Calculated properties

## interstitial Mg atom in borosilicate glass with a B:Si ratio of 4:15, charge +2, mean over cells
r2SCAN+rVV10 on r2SCAN geometries results
remark: not checked against measurements; the glass is a bond-switching model
barrier to migrate 10 Å from its lowest site: 1.46 eV

## an O vacancy holding two H in amorphous InGaZnO4 of low density (4.75 g/cm³), mean over sites
DD-PBE0 results
remark: a learned potential made the glass; not checked against measurements
lowest single-hop barrier (charge 0, H moves among the metals): 0.82 eV

## α-Al2O3 (R-3c), interstitial Ru, charge +3, spin 1/2, about C1 symmetry, nucleus: Al with 6 O at 1.80 to 2.12 Å, 3.49 Å from the atom with the most spin
r2SCAN on HSE06 geometries results
quadrupole coupling eQVzz/h of ²⁷Al: 2.96 MHz
net spin on the atom (in its Voronoi cell): 0.003 electrons

## MeOH adsorbed on bare tetragonal SrTiO3(001), SrO-ended, coverage 0.83 per nm², reacted: split into CH3O (on Sr) and H (on O), 1 O-H bond opened
r2SCAN+rVV10 results
remark: the real surface's reconstruction is left out
nonlocal dispersion term of the adsorption energy: -0.15 eV

## clean InP(110), reaction AsH2C(CH3)3(g) → AsHC(CH3)3* + H* (dissociative adsorption; AsHC(CH3)3 goes to the In atom and H to the P atom) at two top atoms that face each other across a trough (bare In and bare P), 1.47 nm² cell
HSE06-D3(BJ)//r2SCAN+rVV10 results
remark: r2SCAN+rVV10 missed its lab check on barriers
activation barrier (from the adsorbed state): 0.45 eV
transition-state energy (relative to the separated reactants): -0.77 eV
reverse barrier: 0.25 eV

## reaction Ta((CH3)3CN)(N(CH3)2)(NH3)* → Ta((CH3)3CN)(N(CH3)2)(NH2)* + H* on N-terminated ε-TaN(10-11)
harmonic transition-state theory on rev-vdW-DF2 results
remark: this method missed its lab check on barriers
log10 of the forward rate constant in s⁻¹ (200 °C): 8.3
log10 of the forward rate constant in s⁻¹ (300 °C): 9.0
log10 of the forward rate constant in s⁻¹ (400 °C): 9.6
log10 of the backward rate constant in s⁻¹ (300 °C, per site at unit coverages): -4.2

## adsorbate-free Ir(111), Mo atom (in Cl3Mo; bonded to 3 Cl, and to 3 Ir of the surface) of the adsorbed product of the step MoCl4* → MoCl3* + Cl* (earlier: MoCl5 dissociates at its bond to Cl), coverage 0.98 per nm²
r2SCAN on r2SCAN+rVV10 geometries results
remark: the product may have lower forms
Bader charge of Mo (ground state): 1.45 e
Bader charge of Mo (with the core hole, counting its charge): 1.00 e
adsorbate's gain of Bader electrons with the core hole (which overstates the charge transfer): 1.30

## amorphous In-Ga-O with In:Ga = 1:2, O atom (bonded to 3 Ga at 1.86 to 1.92 Å), defect-free, quenched sample 6
r²SCAN results
remark: such values missed their lab check; a learned potential made the glass
quadrupole coupling C_Q of ¹⁷O: 6.30 MHz
field-gradient asymmetry η: 0.29

## HF/H3PO4-induced Si–O scission in Si(OSiH3)(OH)F-OSiH3 (a cluster mimicking SiO2) in aqueous medium, 3 further explicit waters, etchant at 1 mol/L, its parts already together, associative path
PBE0-D3(BJ)/SMD//B3LYP-D4 results
remark: this method missed its lab check; the change with temperature is unreliable
log10 of the Eyring rate per bond in s⁻¹ (80 °C, 1 mol/L of preassociated etchant): 5.1
log10 of the Eyring rate per bond in s⁻¹ (160 °C, 1 mol/L of preassociated etchant): 4.7

## hexagonal NbSi2 (P6222, No. 180), Be diffusion via vacancies, on Si's site, paired with a vacancy of Si
optB86b-vdW on r2SCAN geometries results
remark: not checked against measurements
solute-vacancy binding energy (positive if they attract): -0.08 eV

## amorphous HfO2 on amorphous SiO2, Si atom (bonded to 4 O at 1.57 to 1.64 Å; bonded to the added O; 0.3 Å into the amorphous SiO2 from the interface) at interstitial O (charge -2; 1.1 Å into the amorphous HfO2 from the interface) in a stack
PBEsol ΔSCF on HSE06 geometries results
remark: atoms' shifts narrowly missed their lab check; one small model of the interface; the frozen core made Si's shifts 12% too large in test molecules
core-level Si 2p binding-energy shift (relative to the mean line inside the amorphous SiO2 without the defect): -1.81 eV
initial-state part of the Si 2p shift (relative to the mean line inside the amorphous SiO2 without the defect): -1.39 eV
final-state (screening) part of the Si 2p shift (relative to the mean line inside the amorphous SiO2 without the defect): -0.42 eV

## Al-for-Ru substitution at the CSL interface of RuAl(110) and 3C-SiC(111) (Si-terminated), one antisite atom per 1.64 nm², matched at 13:20 surface cells, rotated by 16.1°, SiC strained by 0.8% and -1.3%
GGA-PBEsol results
remark: not checked against measurements; an idealized interface, with no sites tried inside the SiC
segregation energy from a substitutional site in bulk RuAl (negative if bound) (most stable site): -0.40 eV

## wurtzite AlN (P63mc, No. 186), (B_Al–Y_Al) defect complex, charge 0, Cs symmetry, atom: the defect's B, with 3 N as neighbours
r²SCAN results
single-atom (Einstein) wavenumber (stiffest axis, with all other atoms held): 900 cm-1
single-atom (Einstein) wavenumber (middle axis, with all other atoms held): 789 cm-1
single-atom (Einstein) wavenumber (softest axis, with all other atoms held): 564 cm-1

## gaseous VCl3(OEt), name: trichloro(ethoxo)vanadium
binary-encounter-Bethe (BEB) theory on G0W0 levels//ωB97X-D3(BJ) results
remark: not checked against measurements
total electron-impact ionization cross section at 10 eV: 0.0191 Å²
total electron-impact ionization cross section at 12 eV: 0.235 Å²
total electron-impact ionization cross section at 15 eV: 2.51 Å²
total electron-impact ionization cross section at 20 eV: 7.27 Å²
total electron-impact ionization cross section at 30 eV: 13.9 Å²
total electron-impact ionization cross section at 50 eV: 19.5 Å²

## gas-phase oxidative addition Mo(CH2CHCH2)Cp(CO) + CH4 → MoH(CH2CHCH2)(CH3)Cp(CO)
ωB97X-D3(BJ) results
Hirshfeld charge on the Mo in the first reactant: 0.43 e
C-H distance (reacting bond in the second reactant): 1.10 Å
C-H Mayer bond order (reacting bond in the second reactant): 1.00
Hirshfeld charge on the C in the second reactant: -0.17 e

## reaction SiH3N(CH3)2* → N(CH3)2* + SiH3* on Si-terminated PtSi(011) (axes b < a < c) precovered with 3.8 CH3 per nm², 1.58 nm² cell
rev-vdW-DF2 results
remark: this method missed its lab check on clean surfaces' barriers
activation barrier from the adsorbed reactant: 0.38 eV
energy of the transition state less that on the clean surface, both relative to the gas: 0.27 eV

## As2Se3 (C2/m), K on As's site, on the 4i site with 3 Se neighbours at a mean 2.47 Å
DD-RSH-CAM results
remark: this method missed its lab check
transition level above valence band (0/-2): 0.23 eV
transition level below conduction band (0/-2): 0.70 eV

## hydroxylated m-HfO2(001) surface with 7.6 nm⁻² of bridging OH, reaction O-H* + O-SiH(NMe2)2* → (O)2SiH(NMe2)* + HNMe2 (later ligand exchange; following O-H* + SiH(NMe2)3 → O-SiH(NMe2)2* + HNMe2; the grafted Si is bonded to one O of the surface), 1.06 nm² cell
r2SCAN+rVV10 results
remark: charges from the smooth valence density
Bader charge of the reacting H atom at the transition state: 0.63 e
Bader charge of the reacting Si atom at the transition state: 2.99 e
Bader charge of the reacting N atom at the transition state: -1.52 e

## the reaction CH2CH* → CH2C* + H* on Al-terminated D023-ZrAl3(110)
RPBE//rev-vdW-DF2 results
activation barrier from the adsorbed reactant: 1.01 eV

## clean (010) facet of β-Ga2O3, reaction Ga* + 3 HCl(g) + en(g) → Ga vacancy holding 3 H + GaCl3(en)(g) (en = ethylenediamine) at a top Ga atom (originally bonded to 3 O), 1.37 nm² cell
RPBE//r2SCAN+rVV10 results
remark: not checked against measurements; the surface is metastable, as it has a lower form
overall reaction energy per atom removed: -4.92 eV

## reaction acac* → CH3C(CH)O* + CH3CO* on RuAl(110), acac: acetylacetonate
non-spin-polarized r2SCAN+rVV10//rev-vdW-DF2 results
remark: the same calculation in rev-vdW-DF2 missed its lab check; these minima needn't be the lowest
forward barrier from the local minimum just before the transition state: 0.435 eV
reverse barrier from the local minimum just after the transition state: 1.157 eV

## the reaction Si2H6* → 2 SiH3* on Ru(0001) precovered with 5.9 Cl per nm², 1.02 nm² cell
rev-vdW-DF2 results
remark: the barrier may be too low, as DFT didn't follow the whole path
Si-Si distance in the transition state (breaking bond): 3.50 Å
magnitude of the transition state's imaginary frequency (rigid slab): 66 cm-1
net Bader charge on the adsorbate in the transition state: 0.45 e
zero-point correction to the forward barrier: 0.00 eV

## single Nb atom on free-standing ML 1T-ZrS2 with a top-bottom S vacancy pair at the shortest possible separation
HSE06+rVV10 on r2SCAN+rVV10 geometries results
remark: the same calculation in r2SCAN+rVV10 missed its lab check; includes a lasting relaxation of the sheet; the empty opening is metastable
binding energy (at its deepest site, against the free atom, positive if bound): 5.47 eV
energy relative to the free atom (at the transition state for passing through): -3.89 eV
energy relative to an adatom on the pristine sheet (at its deepest site): -0.46 eV
energy relative to an adatom on the pristine sheet (at the transition state for passing through): 1.12 eV

## Ge(110) covered with hydrogen except at the reacting site, band of the wag of H bonded to B and Ge (mixed with the rock of BH2 bonded to two Ge; twist of BH2 bonded to two Ge; one mode per cell) at the reacting site after the step B2H6(g) → BH3* + BH3(g) (at two bonded surface atoms (bare Ge and bare Ge)), 1.4 nm² cell
r2SCAN+rVV10 results
remark: not checked against measurements; the product may have lower forms
infrared intensity (per cell, field normal to the surface): 0.0 km/mol